We ran r2SCAN on ScAlN₂ [P3m1, trigonal] (+2.4% uniaxial strain parallel to [112̄0]) and found that its calculated lowest direct bandgap is 3.684 eV.
We ran HSE06 on ScGaAl₂N₄ [Pm, monoclinic] and found that its calculated lowest direct bandgap is 4.674 eV.